{"formula": "isolated system of one neutral carbon atom and one neutral bromine atom", "case": "lowest electronic state found, head-on collision, vs. center-of-mass energy", "xc": "scalar-relativistic ωB97M-V", "remark": "not checked against measurements", "distance of closest approach r_0 at E = 1 eV [Å]": 1.379, "distance of closest approach r_0 at E = 3 eV [Å]": 1.324, "distance of closest approach r_0 at E = 10 eV [Å]": 1.204, "distance of closest approach r_0 at E = 30 eV [Å]": 1.037, "distance of closest approach r_0 at E = 100 eV [Å]": 0.808, "distance of closest approach r_0 at E = 300 eV [Å]": 0.579}
{"formula": "clean m-HfO2(-111)", "case": "C atom (bonded to 3 H and N; C-N 1.48 Å) of intact adsorbed SiMe3(NMe2), adsorbate coverage of 0.76 per nm²", "xc": "PBEsol ΔSCF on r2SCAN+rVV10 geometries", "remark": "its lab check passed, but had no case like this", "binding energy E_b of the carbon 1s level with respect to the vacuum level of the surface without adsorbates (calibrated to one measured line) [eV]": 290.96}
{"formula": "Si0.5Ge0.5(100)-(2×1):H surface (initially one H per dimer atom) with HCl added at a coverage of 1.6 nm⁻²", "case": "recoil ejection of GeH2 from the surface, kick along the outward normal to the group GeH2 as a whole, which has 1 Ge-Ge and 1 Ge-Si bonds to the surface and whose Ge lies 1.82 Å below the highest atom, 1.22 nm² cell at 0 K", "xc": "r2SCAN meta-GGA", "length of its Ge-Ge bond to the surface (before the kick) [Å]": 2.43, "r(Ge–Si) of the bond to the substrate prior to the kick [Å]": 2.39, "mean Ge-H bond length within the group (before the kick) [Å]": 1.54, "net charge of the group from Bader analysis before the impulse [e]": -0.07}
{"formula": "TiO2 anatase", "case": "(001) epilayer, biaxial strain -3%, SG I41/amd, parent anatase axes, a ≤ b, single domain, T = 0 K, const. strain", "xc": "DFT-LDA", "remark": "the same calculation in r2SCAN+rVV10 missed its lab check; its symmetry isn't settled", "out-of-plane dielectric constant between fields of ±1 MV/cm": 26.0, "induced polarization along the film normal at E = 1 MV/cm [μC cm⁻²]": 2.21, "capacitive energy density at 1 MV/cm (E ⊥ film plane) [J/cm³]": 1.10}
{"formula": "the aqueous half-reaction [Cr(OH)2(H2O)4]⁺ + e⁻ ⇌ [Cr(OH)2(H2O)2] + 2 H2O", "xc": "ωB97M-V/SMD//B3LYP-D4 with 12 explicit outer waters", "remark": "the method's mean absolute error on like measurements is 0.19 V", "standard reduction potential on the SHE scale [V]": -0.82}
{"formula": "C54 titanium digermanide", "sg": "Fddd, no. 70", "case": "averaged over crystal orientations, single-crystalline, specularity p = 0, a shortest and c longest axis", "xc": "r2SCAN + a Boltzmann size-effect model", "remark": "not checked against measurements; its bulk resistivity comes from a calculation that missed its lab check", "resistivity of a 5 nm wide square wire at 295 K [micro-ohm cm]": 42.5, "resistivity of a 10 nm wide square wire at 295 K [micro-ohm cm]": 28.0, "resistivity of a 20 nm wide square wire at 295 K [micro-ohm cm]": 20.6, "resistivity of a 50 nm wide square wire at 295 K [micro-ohm cm]": 16.3}
{"formula": "hydroxylated m-ZrO2(-111) surface (4.5 bridging OH/nm²)", "case": "reaction O-H* + Ru(tmm)(CO)3 → O-Ru(CO)3(tmm·H)* (Ru(tmm)(CO)3 = tricarbonyl(trimethylenemethane)ruthenium) at a full inhibitor layer of acetylacetone (enol) (bound by Hacac + OH* → C5H7O2* + H2O; 3.0 per nm²), A = 1.33 nm², P = 10 Pa", "xc": "transition-state theory on ωB97M-V//r2SCAN+rVV10", "remark": "not checked against measurements; from a constrained structure, not a true saddle; with estimated vibrations", "Arrhenius parameter E_a for the rate constant from the adsorbed state at 250 °C [eV]": 3.61, "log10 of the surface reaction rate constant relative to the adsorbed state, k in s⁻¹, T = 250 °C": -21.5, "log10 of the probability of reaction per gas-surface collision at 250 °C": -35.1}
{"formula": "low-density amorphous InGaZnO4 (4.75 g/cm³)", "case": "O atom (of a hydroxyl; neighbours In at 2.06 Å (which has 4 O), In at 2.30 Å (5 O); H at 0.968 Å; 0.97 Å from the defect) at interstitial H (charge +1; as a hydroxyl; nearest metals In at 2.6 Å, In at 2.6 Å, Zn at 3.7 Å, Zn at 3.7 Å and Zn at 3.8 Å), spectral broadening 1 eV, measured ZnO peak used as the energy calibration standard", "xc": "LAK with a full core hole on r2SCAN geometries", "remark": "such values missed their lab check; a learned potential made the glass", "E_onset (O K-edge, σ = 0.25 Mb) [eV]": 532.19, "normalized first moment of the O K-edge XAS spectrum over 528–548 eV [eV]": 539.12, "photon energy of the 1st of 3 absorption maxima at the oxygen K edge [eV]": 534.9, "E_peak (O K-edge XAS, 2nd of 3 peaks) [eV]": 539.7, "photon energy at the 3rd of 3 O K-edge absorption maxima [eV]": 547.0}
{"formula": "the gas-phase reaction Ni(dmap)2 → NiH(dmap) + CH3N(CH3)CH2C(CH3)O", "case": "dmap: 1-dimethylamino-2-propoxide", "xc": "ωB97M-V", "remark": "this method missed its lab check on main-group barriers; the saddle lies below the separated products; spin-contaminated; a ground state's spin is unsure; the products need a change of spin", "enthalpy of activation at 298 K for a single step [kJ mol⁻¹]": 165.4, "entropy of activation at 298 K and 1 bar for a single step [J/(mol K)]": 11}
{"formula": "N in place of one Mo atom in the top plane of the Mo(111) surface", "case": "N relaxes off the site", "xc": "rev-vdW-DF2", "remark": "this method missed its lab check on pure metals", "formation energy of substitutional N at the Mo site relative to NH3(g) − 3/2 H2(g) and Mo(s) [eV]": -0.34, "energy of the impurity at this site relative to the same kind of site 5.2 Å deep (negative means more stable here) [eV]": -2.70}
{"formula": "gas-phase reaction Ti(NEtMe)4 → Ti(NEtMe)3 + NEtMe", "xc": "PBE0-D3(BJ)", "remark": "not checked against measurements", "bond dissociation enthalpy at 298 K [kJ mol⁻¹]": 315.5, "entropy of reaction at 298 K and 1 bar [J/(mol K)]": 207}
{"formula": "an antiparallel bilayer of ZrSe2 in AbC CbA stacking", "case": "under a vertical pressure of 8 GPa, sites lettered from the bottom, anions in capitals", "xc": "HSE06-D3(BJ) on r2SCAN+rVV10 geometries", "remark": "not checked against measurements; sensitive to the layer spacing, which this method didn't relax", "enthalpy difference ΔH with respect to the AbC AcB stacking order [meV per unit cell]": 413.08}
{"formula": "non-crystalline SiO2 with 4.1 surface OH groups per square nanometer", "case": "reaction O-H* + MoCl5 → O-MoCl4* + HCl, A = 1.45 nm² per cell", "xc": "r2SCAN+rVV10", "remark": "this method missed its lab check on barriers; a lower path may exist; one patch of a glass that a learned potential made; the slab has a lower form", "activation barrier from the adsorbed state [eV]": 0.66, "saddle-point energy relative to the isolated reactants [eV]": -0.41}
{"formula": "gallium nitride", "sg": "P63mc, no. 186", "case": "single N vacancy at the (0001) deformation fault (I2), charge state +1", "xc": "r2SCAN meta-GGA", "remark": "not checked against measurements", "dopant segregation energy at the site closest to the fault plane, taken from the side of the polar fault with the lower dopant energy, negative values meaning segregation is favored [eV]": 0.049, "dopant segregation energy at the most favorable site near the fault, taken from the side of the polar fault with the lower dopant energy, negative values meaning segregation is favored [eV]": 0.017}
{"formula": "pristine C54-TiSi2(001)", "case": "HfCl4 adsorbed on a full inhibitor layer of acetic acid (bound by AcOH → C2H3O2* + H*; 3.2 per nm²), less one molecule per cell,, A = 1.57 nm² per cell", "xc": "optB88-vdW//r2SCAN+rVV10", "remark": "not checked against measurements; the slab has a lower form", "adsorption energy of the intact molecule, negative when bound [eV]": -2.36}
{"formula": "NH2/NH-terminated β-Si3N4(0001) with 6.0 NH2 nm⁻² and 6.0 NH nm⁻²", "case": "Si atom (in C3H7Cl2Si; bonded to C and 2 Cl, and to N of the surface) of the adsorbed product of the step N-H* + Si(nPr)Cl3 → N-Si(nPr)Cl2* + HCl, adsorbate coverage of 0.67 per nm²", "xc": "HSE06 ΔSCF on r2SCAN+rVV10 geometries", "remark": "its lab check passed, but had no case like this; the product may have lower forms", "binding energy E_b of the silicon 2p3/2 level with respect to the vacuum level of the surface without adsorbates (calibrated to one measured line) [eV]": 106.40, "E_B(Si 2p3/2) − E_B(substrate Si 2p3/2) [eV]": 1.72}